Calculated properties

compound  symmetry  system  method  remark  result
bare tetragonal SrTiO3(001), TiO2-ended  -  ordered monolayer of the thiol C12H26S (R-SH → RS* + H*, R = dodecyl, H* on a surface anion), areal density 4.95 nm⁻², 3-molecule supercell  rev-vdW-DF2  this kind of calculation missed its lab check; protons moved, so the layer isn't quite the equation's product  ML thickness (top atom of uncoated substrate to top atom of film, leaving out H) 15.5 Å
Co/Si-terminated CoSi2(110) with adsorbed CHCN  -  -  optB88-vdW//rev-vdW-DF2  the same calculation in rev-vdW-DF2 missed its lab check  formation energy relative to CH4(g), NH3(g) and H2(g) 3.10 eV
the aqueous cleavage of the Hf-O bond of Hf(OSiH3)2(OH)-OSiH3 (a cluster model of a silicate of Hf) by HCl  -  3 further explicit waters, etchant at 1 mol/L, its parts already together, a path on which the metal first binds the new group  LC-ωPBE-D3(BJ)/SMD//B3LYP-D4  this method missed its lab check; the change with temperature is unreliable; the metal has fewer neighbors than in many solids, so may react far more easily than its film; the metal may hold too few waters; ωB97M-V's barriers on metals are below measured ones; forms with a further bridge, which can be much lower, were left out  log10(k_Eyring/s⁻¹) per bond at 80 °C with 1 mol/L pre-associated etchant 2.8
Si vacancy near the interface of pseudomorphic Si0.75Ge0.25 on Si(001)  -  3.4 Å deep in Si, measured from interface 1  HSE06 hybrid DFT  one site in one model; one charge is only metastable; this method missed its lab check  E_t − E_v (+2/+1), Si0.75Ge0.25 -0.16 eV
Ta2AlC  #194  Ir_i defect  PBEsol on r²SCAN geometries  not checked against measurements  heat of solution of Ir from bulk iridium 0.61 eV
amorphous multicomponent oxide with In, Ga and Zn cations in a mole ratio of 1:3:2  -  O atom (bonded to 1 Ga and 2 Zn; 3.14 Å from the defect) at interstitial H (charge -1; as H on metal; nearest metals Zn at 1.8 Å, In at 2.0 Å, Zn at 2.0 Å, Ga at 3.1 Å and Zn at 3.6 Å)  HSE06 on r²SCAN geometries  such values missed their lab check; a learned potential made the glass; usually not the lowest form at this charge; includes a lasting rearrangement of the glass  ¹⁷O QCC (C_Q) 5.26 MHz
slab model of the tetragonal HfO2 (100) surface (P42/nmc, free-standing, 3 cation layers)  -  orientation given in the axes of a 3.6 × 3.6 × 5.2 Å cell, both faces clean  HSE06 on r²SCAN+rVV10 geometries  not checked against measurements; the film left that phase as it relaxed, and what it became depends on the search; the k-mesh can miss a band edge  ionization energy of the surface with the higher vacuum level 8.66 eV; ionization energy of the surface with the lower vacuum level 8.12 eV; electron affinity E_ea of the termination with the higher vacuum energy 2.86 eV; electron affinity χ at the face with the lower vacuum level 2.32 eV; theoretical energy gap (counting any surface states) 5.8 eV
reaction Ru(C2H5)Cp(CO)2* → Ru(CH3CH)Cp(CO)2* + H* on Ru(0001) precovered with 10.1 O per nm²  -  surface cell area 1.59 nm²  r²SCAN+rVV10//rev-vdW-DF2  the same calculation in rev-vdW-DF2 missed its lab check on clean surfaces' barriers; the barrier may be too high, as the path starts above the reactants' lowest state  E_TS − E_IS, with the adsorbed reactant as initial state 1.28 eV
α-cristobalite SiO2(101) slab bearing 4.9 single silanols (≡Si-OH) per square nanometer of surface  -  band of the symmetric Si-C stretch of CH3 bonded to Si (one mode per cell) at the reacting site after the step O-H* + SiMe3(NMe2) → O-SiMe3* + HNMe2, cell area 1.6 nm²  r²SCAN+rVV10  not checked against measurements; the product may have lower forms; less sure, as it couples to atoms that were held  IR intensity per cell with the field normal to the surface 4.8 km/mol
ferroelectric SrBi2Ta2O9  -  Pt_Ta defect  HSE06 hybrid DFT  the carriers may be the host's own; a charge may not be stable  maximum stable charge state 5 e
rutile SnO2  P42/mnm  Ga on Sn's site next to Nb on Sn's site, in its lowest form at each charge  r2SCAN meta-GGA  not checked against measurements  relaxation volume of the defect with charge 0 -6.6 Å^3; biaxial strain coefficient of the formation energy, (001) plane, tensile strain positive, charge state q = 0 70 meV/%; formation energy change per unit tensile strain under [100] uniaxial stress, defect charge 0 14 meV/%
otherwise clean InN(10-10)  -  reaction H2(g) + CH3* → H* + CH4(g) (exchange with a surface group; the molecule's H atom bonds to the surface group's C atom, and the rest of the molecule stays on the surface) at a surface In atom, a neighbouring N bears H, 1.61 nm² cell  HSE06-D3(BJ)//r²SCAN+rVV10  not checked against measurements  E_ads before reaction (negative = bound) -0.19 eV; E_rxn (separated products vs. separated reactants) 0.12 eV; reaction energy from separated reactants to adsorbed products, before desorption -0.25 eV; E_des of the gaseous product 0.37 eV
missing oxygen atom near the interface of o-HfO2(100) on a-SiO2  -  orthorhombic HfO2, 4.5 Å from interface 2, Hf CN = 3  HSE06 hybrid DFT  one site in one model; this method missed its lab check  configuration-coordinate difference ΔQ between the 0 and -2 charge states 6.2 amu^½ Å
RuSi  #221  molybdenum diffusion by exchange with a vacancy, substitutional on the Si site, paired with V_Si  optB86b-vdW on r²SCAN geometries  not checked against measurements  solute–vacancy binding energy (positive = attractive) 0.24 eV
gaseous Mo(SiCl2I)I3  -  -  PBE0-D3(BJ)//ωB97X-D3(BJ)  the singlet is spin-contaminated, so the true gap may be twice this  S–T gap (E_singlet − E_triplet) 33.4 kJ/mol
HfZrO4  #7  V_O-La_Zr complex, O site, CN = 1 Hf + 2 Zr, ⟨d⟩ = 2.11 Å, M = 1 μB (q = +2) and 0 μB (q = +1)  r²SCAN + one-dimensional multiphonon theory with HSE06 coupling  one charge would lose its carrier to a band; the host also self-traps holes; from an extrapolated curve; such values missed their lab check badly, and real capture can be far faster  direct nonradiative multiphonon hole capture cross section at room temperature, initial charge state +1 2.9e-21 cm²
cubic Y2O3  -  N_O-Hf_Y complex, charge +1, spin 1/2, on the Y site with 6 O at a mean 2.28 Å, about C1 symmetry, nucleus: O with 1 Hf at 2.17 Å and 3 Y at 2.30 to 2.33 Å, 2.77 Å from the atom with the most spin  HSE06 hybrid DFT  -  ¹⁷O A_iso -9.86 MHz; anisotropic ¹⁷O hyperfine coupling constant b (A∥ = a + 2b) -6.57 MHz; C_Q(¹⁷O) 1.25 MHz; quadrupole asymmetry parameter 0.67; spin density integrated over the atom's Voronoi cell 0.038 electrons; s-projected spin magnetization within the atom's PAW sphere 0.001 electrons
reaction SiH(NH2)2(SiH3) + H2O2 → SiH(NH2)2(OSiH3) + H2O in aqueous solution  -  undissociated species, c = 1 mol/L, pure H2O as implicit solvent only  r²SCAN-D4/SMD//B3LYP-D4  checked against only a few measurements  Δ_rG(25 °C) -534.2 kJ/mol
the reaction Ni(CH2CHCH2)2* → Ni(CH2CHCH2)(CH2CHCH)* + H* on Al/Ni-terminated NiAl(110) precovered with 22.4 Ni per nm²  -  0.94 nm² cell  RPBE//rev-vdW-DF2  the surface itself rearranges  energy of the activated complex relative to the reactant in the gas phase -0.87 eV
diamond-cubic Ge  Fd-3m  Ga on Ge's site next to a vacancy of Ge, at the measured lattice, charge -2, spin 1/2, about Cs symmetry, nucleus: Ge with 4 Ge at 2.45 Å, 4.29 Å from the atom with the most spin, mean of 2 alike  r²SCAN on HSE06 geometries  probably depends on the cell's size; sensitive to the k-mesh; the isotropic part lacks core polarization  isotropic ⁷³Ge hyperfine constant -4.42 MHz; uniaxial part (A∥ − A_iso)/2 of the Ge-73 hyperfine tensor -1.14 MHz
the reaction HfHCpN* → HfHN* + (Cp)* on Hf/N-terminated HfN(100)  -  -  harmonic transition-state theory on optB88-vdW//rev-vdW-DF2  the same calculation in rev-vdW-DF2 missed its lab check on barriers; DFT didn't follow the whole path  log10 of the rate constant of the forward reaction in s⁻¹ at 200 °C -2.4; log10 of the rate constant of the forward reaction in s⁻¹ at 300 °C 0.3; log10 of the rate constant of the forward reaction in s⁻¹ at 400 °C 2.2; log10 of the site-normalized backward rate constant in s⁻¹ at unit coverages, 300 °C 6.3
ZrB2  #191  Cr in solid solution, chemical potentials bounded by the elemental phases or spontaneous vacancy formation, competing compounds not considered  r2SCAN meta-GGA  this method missed its lab check; may not be converged with the cell's size; this route is in doubt  Zr-rich equilibrium activation enthalpy of diffusion via V_Zr, with its most stable site as the zero of energy 10.23 eV; activation energy for Zr-vacancy-mediated diffusion at equilibrium under B-rich conditions, referenced to the most stable site 7.03 eV
amorphous indium silicon zinc oxide (In:Si:Zn = 3:1:2 in atomic ratio) with interstitial hydrogen  -  simulation cell of 145 atoms, sample ID 2  DD-PBE0  a learned potential made the glass; not checked against measurements  (+1/-1) CTL below the CBM (minimum-energy site for each charge, hydridic H only at -1) -0.27 eV; CTL (+1/-1) depth from the CBM, most stable site at each charge -0.12 eV
TiSi2  Cmcm  interstitial Ar, most stable site, Ar taken from Ar gas  r²SCAN+rVV10 on rescaled r²SCAN geometries  not checked against measurements; the lowest interstitial has a host atom off its site, which may take a high barrier to reach; the small cell strains the interstitial, raising its energy  solution energy E_sol excluding zero-point energy 10.72 eV; E_sol incl. r2SCAN ZPE 10.77 eV
(Li, Ta)-codoped GaN in the rocksalt structure (8.33% and 8.33% of cation sites, respectively)  -  fully relaxed, single Ga40Li4Ta4N48 SQS  r²SCAN+rVV10  not checked against measurements  unit-cell parameter a 4.239 Å
aqueous cleavage of the Ti-N bond of Ti(NH2)3-NHTi(NH2)3 (a cluster model of a nitrogen-rich nitride of Ti) by HF2⁻  -  3 additional explicit water molecules, 1 M etchant, alternative to the lowest pathway found, incoming group binds to the metal first  ωB97M-V/C-PCM//B3LYP-D4  this method missed its lab check; the metal has fewer neighbors than in many solids, so may react far more easily than its film; the metal may hold too few waters; ωB97M-V's barriers on metals are below measured ones; forms with a further bridge, which can be much lower, were left out  overall free-energy barrier ΔG‡ (25 °C, largest climb from the reactants or any earlier minimum) 62.1 kJ/mol
NH3(ads) on O-precovered Rh(111) with an O areal density of 11.9 × 10^14 cm⁻²  -  surface cell area 1.01 nm²  optB88-vdW//rev-vdW-DF2  the same calculation in rev-vdW-DF2 missed its lab check on clean surfaces  binding energy to the surface (negative if bound) -1.49 eV; change in adsorption energy relative to the clean surface (positive = weaker binding) -0.36 eV
gaseous ScCl3(PH3)  -  name: trichloro(phosphine)scandium  G0W0@ωB97X-D3(BJ)//ωB97X-D3(BJ)  not checked against measurements  binding energy of occupied level 7, counted from the highest, with levels of like energy grouped 22.8 eV; binding energy of occupied level 8, counted from the highest, with levels of like energy grouped 23.9 eV
interstitial oxygen near the interface between amorphous SiO2 and amorphous InGaZnO4 in model 2  -  a-InGaZnO4, distance to interface 2 = 4.0 Å, q = +2: bonds to 2 In + 1 Zn, q = -2: bonds to 2 In + 1 Zn  TASK  one site in one model; the defect moves or rebonds away from this site; not converged with the cell's size; its depth differs with its charge; the same calculation in HSE06 missed its lab check  effective correlation energy U_eff at charge state 0 1.14 eV; effective correlation energy U_eff at charge state -1 -1.00 eV
InGaZnO4 (R3m) with P on 11.1% of the Ga sites (1.4×10²¹ cm⁻³)  -  crystal with Ga and Zn in separate layers, periodic array of neutral dopants, at the undoped r2SCAN lattice, site symmetry m, no spin-orbit coupling  HSE06 on r²SCAN geometries  this method missed its lab check; another form is close in energy, and other methods may prefer it  E_F − E_VBM 4.674 eV; increase in the optical gap ΔE_g,opt 1.685 eV; electron optical effective mass 0.605 m₀; bare plasma frequency ω_p 2.49 eV
bare rutile TiO2(110)  -  ordered monolayer of the sulfonic acid C18H38O3S (R-SO3H → RSO3* + H*, R = octadecyl, H* on a surface anion)  optB88-vdW on rev-vdW-DF2 geometries  not checked against measurements; sensitive to the slab's thickness; a small difference, which magnifies errors  reaction energy ΔE_r per molecule inserted into the monolayer (from 2.61 to 3.49 molecules/nm², negative if downhill) -3.3 eV
In-Zn-O in the amorphous phase (In:Zn at. ratio 1:5)  -  Zn atom (bonded to 4 O; 2.32 Å from the defect) at an O vacancy (charge +2; the missing O was bonded to 1 In and 2 Zn; nearest metals In at 2.1 Å, Zn at 2.3 Å, Zn at 2.4 Å, Zn at 3.1 Å and Zn at 3.1 Å)  LAK on r²SCAN geometries  such values missed their lab check; a learned potential made the glass; the sign means little, as η is near 1  ⁶⁷Zn NQCC (C_Q) 31.8 MHz